DFT results

Task: estimate the r2SCAN+rVV10 result for Rb4CuPdS4 in C2/m.
Answer: crystal density 4.13 g/cm3, energy relative to the most stable decomposition products 31 meV atom⁻¹ and cohesive energy Ec 3.41 eV atom⁻¹

Task: estimate the r2SCAN meta-GGA result for NdInVN3 in Cmcm.
Answer: crystal density 5.55 g/cm3, energy relative to the most stable decomposition products 430 meV atom⁻¹ and electronic DOS g(EF) 0.32 per eV per atom

Q: What does r2SCAN meta-GGA give for Cr2CoGa in P2/m?
A: The crystal density is 7.66 g/cm3, the energy relative to the most stable decomposition products is 21 meV atom⁻¹, the cohesive energy Ec is 3.71 eV atom⁻¹ and the electronic DOS g(EF) is 0.40 per eV per atom.

Q: What does r2SCAN meta-GGA give for ordered inverse spinel Mg2VO4 in P4122?
A: The crystal density is 3.70 g/cm3, the energy relative to the most stable decomposition products is 22 meV atom⁻¹ and the cohesive energy Ec is 5.62 eV atom⁻¹.
When Mg2VO4 (spinel, Fd-3m) is measured, the density is 3.66 g/cm³ (X-ray density).

Task: estimate the r2SCAN meta-GGA result for PtIr2O6 in Pnnm.
Answer: crystal density 11.65 g/cm3, energy relative to the most stable decomposition products 16 meV atom⁻¹, cohesive energy Ec 4.93 eV atom⁻¹ and electronic DOS g(EF) 0.43 per eV per atom

Task: estimate the r2SCAN meta-GGA result for lacunar spinel GaNb4S8.
Answer: crystal density 4.59 g/cm3, energy relative to the most stable decomposition products 22 meV atom⁻¹, cohesive energy Ec 5.21 eV atom⁻¹ and electronic DOS g(EF) 0.50 per eV per atom

Task: estimate the r2SCAN+rVV10 result for Pd2O(SO4) in P2/m.
Answer: crystal density 5.48 g/cm3, energy relative to the most stable decomposition products 27 meV atom⁻¹, cohesive energy Ec 4.23 eV atom⁻¹ and electronic DOS g(EF) 0.05 per eV per atom

Task: estimate the r2SCAN+U result for MnSnO4 in I41md.
Answer: crystal density 6.15 g/cm3 and energy relative to the most stable decomposition products 58 meV atom⁻¹

Q: What does r2SCAN+U give for Ba3Ni2O5 in Cmcm?
A: The crystal density is 5.91 g/cm3 and the energy relative to the most stable decomposition products is 54 meV atom⁻¹.

Task: estimate the r2SCAN meta-GGA result for Nb8Si in R-3.
Answer: crystal density 8.14 g/cm3, energy relative to the most stable decomposition products 118 meV atom⁻¹, cohesive energy Ec 6.34 eV atom⁻¹ and electronic DOS g(EF) 0.98 per eV per atom

Q: What does r2SCAN meta-GGA give for YHf3N5 in Cmcm?
A: The crystal density is 10.21 g/cm3, the energy relative to the most stable decomposition products is -43 meV atom⁻¹ and the cohesive energy Ec is 7.20 eV atom⁻¹.

Task: estimate the r2SCAN+rVV10 result for As2Te3 in P21/m (no spin).
Answer: crystal density 6.21 g/cm3 and cohesive energy Ec 2.72 eV atom⁻¹
Measurements on As2Te3 (C2/m) find a cohesive energy of 2.64 eV per atom (heats of formation). Measurements on As2Te3 (monoclinic, C2/m) find a density of 6 g/cm³ (single crystal, 293 K).

Task: estimate the r2SCAN meta-GGA result for RbKBa5MgFe4W2O19 in P63mc.
Answer: crystal density 5.74 g/cm3, energy relative to the most stable decomposition products 20 meV atom⁻¹ and cohesive energy Ec 5.60 eV atom⁻¹

Q: What does r2SCAN meta-GGA give for InGe2 in P-3?
A: The crystal density is 5.68 g/cm3, the cohesive energy Ec is 3.36 eV atom⁻¹ and the electronic DOS g(EF) is 0.23 per eV per atom.

Q: What does r2SCAN+rVV10 give for CoTi2Te5 in P-3m1?
A: The crystal density is 6.66 g/cm3, the energy relative to the most stable decomposition products is 53 meV atom⁻¹, the cohesive energy Ec is 4.02 eV atom⁻¹ and the electronic DOS g(EF) is 0.52 per eV per atom.

Q: What does r2SCAN meta-GGA give for Zr2Ir2SbAs in P-4m2?
A: The crystal density is 10.48 g/cm3, the energy relative to the most stable decomposition products is 21 meV atom⁻¹ and the cohesive energy Ec is 6.24 eV atom⁻¹.